Computed values

r2SCAN molecular dynamics gives the recoil ejection of SiF from the surface of F-Si(100)(2×1) with one Si-F bond on each dimer atom (kick 25° from the outward normal at a random open azimuth to the group SiF as a whole, which has 3 Si-Si bonds to the surface and whose Si lies 1.51 Å below the highest atom, 1.18 nm² cell at 0 K, one trajectory after a recoil of 8.762 eV) a restoring force on SiF at 10.4 fs of 3.34 eV/Å, a restoring force on SiF at 20.09 fs of 4.23 eV/Å, a restoring force on SiF at 33.67 fs of 2.30 eV/Å, a restoring force on SiF at 52.88 fs of 1.28 eV/Å, a restoring force on SiF at 70.94 fs of 0.91 eV/Å and a restoring force on SiF at 95.08 fs of 0.63 eV/Å.